DFT-PBEsol run on MgZnGe2O6 [R3], Ag substituting for Zn, 1 in 4 finished: a = 4.988 Å, unit-cell parameter c = 13.97 Å, average distance from the impurity site to the 3 nearest atoms = 2.145 Å, volume change per atom = 1.787 %
DFT-r2SCAN run on HfTa3C4 [Pm-3m], B substituting for C (next to 2 Hf and 4 Ta), 1 in 16 finished: a = 4.511 Å, average distance from the impurity site to the 6 nearest atoms = 2.257 Å, volume change per atom = 0.516 %
DFT (LDA) run on w-boron nitride, C(N) defect, substitution level 1/18 finished: a = 2.532 Å, unit-cell parameter c = 4.197 Å, average distance from the impurity site to the 4 nearest atoms = 1.572 Å, volume change per atom = 0.795 %
r²SCAN+D3(BJ) run on NbMoS4 [#8], As(S) defect (site 1 of 4), substitution level 1/24 finished: a = 12.13 Å, length of lattice vector b = 3.265 Å, unit-cell parameter c = 5.661 Å, average distance from the impurity site to the 3 nearest atoms = 2.572 Å, volume change per atom = -0.092 %
DFT-PBE run on InAlO3 [#155], Pb(In) defect, substitution level 1/8 finished: a = 5.276 Å, unit-cell parameter c = 13.79 Å, average distance from the impurity site to the 6 nearest atoms = 2.352 Å, volume change per atom = 1.575 %
DFT-PBEsol run on alpha-elemental chromium, Ti(Cr) defect, with 3.12% titanium finished: a = 2.824 Å, average distance from the impurity site to the 8 nearest atoms = 2.491 Å, volume change per atom = 0.962 %
DFT-PBEsol run on chalcopyrite copper indium disulfide [#122] finished: a = 5.488 Å, unit-cell parameter c = 11.06 Å; vs measured: a = 5.52, c = 11.06 Å (chalcopyrite)
DFT-PBE run on SnGe3Si2N8 [Pm] finished: a = 8.042 Å, length of lattice vector b = 3.097 Å, unit-cell parameter c = 8.140 Å
PBE+D3(BJ) run on 2H-stannic sulfide [#164], Sb(Sn) defect, substitution level 1/9 finished: a = 3.672 Å, unit-cell parameter c = 5.788 Å, average distance from the impurity site to the 6 nearest atoms = 2.632 Å, volume change per atom = 0.089 %
DFT-PBE run on ordered Ge1.5Si1.5N4 [#44], Ga(Ge) defect (6-fold site), substitution level 1/6 finished: a = 5.706 Å, length of lattice vector b = 5.690 Å, unit-cell parameter c = 8.076 Å, average distance from the impurity site to the 6 nearest atoms = 2.031 Å, volume change per atom = 0.460 %
DFT (LDA) run on ordered In0.6Al0.4P0.8As0.2 [#160] finished: a = 4.040 Å, unit-cell parameter c = 49.55 Å, crystallographic density Dx = 4.249 g/cc, average distance from each atom to its closest neighbor = 2.431 Å, separation of the closest pair of atoms = 2.345 Å
DFT-PBE run on CsMoFeP2 [#119] finished: a = 3.930 Å, unit-cell parameter c = 15.01 Å, crystallographic density Dx = 4.968 g/cc, average distance from each atom to its closest neighbor = 2.634 Å, separation of the closest pair of atoms = 2.369 Å
rev-vdW-DF2 run on Sn3S2Se4 [#164] finished: a = 3.806 Å, unit-cell parameter c = 18.06 Å
DFT-PBE run on ordered Al0.5In0.25Ga0.25Se, ultrathin sheet finished: a = 3.851 Å, length of lattice vector b = 6.688 Å, average distance from each atom to its closest neighbor = 2.482 Å, thickness between the outermost atoms = 5.147 Å, mean nearest-neighbour (NN) distance of indium for a coordination number of 4 = 2.674 Å, mean nearest-neighbour (NN) distance of aluminum for a coordination number of 4 = 2.490 Å
DFT-PBE run on Ge6Si [#12] finished: a = 7.001 Å, length of lattice vector b = 4.041 Å, unit-cell parameter c = 23.18 Å
r²SCAN+D3(BJ) run on ordered W0.4Mo0.6S0.6Se1.4 [#8] finished: a = 12.99 Å, length of lattice vector b = 3.262 Å, unit-cell parameter c = 14.72 Å, crystallographic density Dx = 7.310 g/cc, average distance from each atom to its closest neighbor = 2.465 Å, ∠(a, c) of the conventional cell = 108.2 degrees